Computed values

Q: What does harmonic transition-state theory on optB88-vdW//rev-vdW-DF2 give for the reaction Ru(cymene)(tmm)* → Ru(tmm)* + cymene* on Ru(0001) precovered with 3.8 NH per nm² (1.59 nm² cell, cymene: p-cymene, tmm: trimethylenemethane) (remark: the same calculation in rev-vdW-DF2 missed its lab check on clean surfaces' barriers; the path may rise further; any barrier to entering the layer is left out; only an estimate, as no saddle converged; may be too fast, as any rise to the separated fragments isn't counted)?
A: The base-10 logarithm of the reaction probability per incident gas molecule at 300 °C, if not blocked by the layer is -5.9.